| crystal | symmetry | case | theory | remark | result | experiment |
|---|---|---|---|---|---|---|
| Ga2AlNP2 | Imm2 | -1% biaxial strain in the (001) plane | r²SCAN | - | calculated energy band gap 0.6 eV | - |
| Ga<sub>3</sub>PSb<sub>2</sub> | No. 156 | - | r²SCAN | - | unit cell dimension a 4.183 Å; cell parameter along the c axis 10.26 Å; crystallographic density D<sub>x</sub> 5.168 g/cm3; average nearest-neighbor distance 2.504 Å; shortest Ga–neighbor distance in the first coordination shell 2.361 Å; longest Ga bond length in the first coordination shell 2.657 Å | - |
| PtPO<sub>2</sub>F<sub>6</sub> | No. 65 | - | rVV10 | - | softest optical mode frequency at q = 0 (negative if unstable) -315.9 1/cm | - |
| SrMgZn | P4/nmm | - | DFT-LDA | - | DOS near E<sub>F</sub> (about ±0.2 eV) 0.650 states/eV per atom | - |
| cubic Mg<sub>2</sub>Ge | - | - | DFT-LDA | doubtful: the gap is so narrow that the bands may be crossed or inverted | calculated lowest direct bandgap 1.166 eV | smallest direct gap 1.64 eV |
| HfSe<sub>2</sub> | No. 14 | - | HSE | - | calculated energy band gap 1.3 eV | HfSe2 (P-3m1): band gap 1.13 eV (n-type) |
| ScYB<sub>4</sub> | No. 47 | superlattice with a 1 + 1 repeat | vdW-DF2 | - | formation energy per atom -0.6 eV per atom | - |
| CaRbCl<sub>3</sub> | No. 221 | - | r²SCAN | without LO-TO splitting | top zone-centre optical mode 282 1/cm | - |